Simulation summary

## initially bare Si(100), with buckled dimers (p(2×2)), after adding 16.9 F per nm², one impact of a neutral 25 eV Ar atom, incident along the normal, aimed at a point 0.1 Å from the highest Si atom, on a line that passes 1.43 Å from F 0.7 Å above the top and 1.53 Å from F 0.7 Å above the top, slab at 0 K
r²SCAN molecular dynamics results
remark: not checked against measurements; one trajectory, not a mean
θ_out of reflected Ar w.r.t. the surface normal: 19 degrees
scattering angle θ of reflected argon (from the direction of incidence): 161 degrees
exit angle of the SiF2 ejected from the front (from the normal): 17 degrees

## bare a-InGaZnO4, one impact of a neutral 15 eV Ar atom, incident along the normal, aimed at a point 0.1 Å from the middle of the widest gap between the top atoms, trajectory axis 1.13 Å from O sitting 1.8 Å below the top and 1.83 Å from Zn sitting 2.4 Å below the top, slab temperature 0 K
r²SCAN molecular dynamics results
remark: not checked against measurements; one trajectory, not a mean; a learned potential made the glass
θ_out of reflected Ar w.r.t. the surface normal: 34 degrees
scattering angle θ of reflected argon (from the direction of incidence): 146 degrees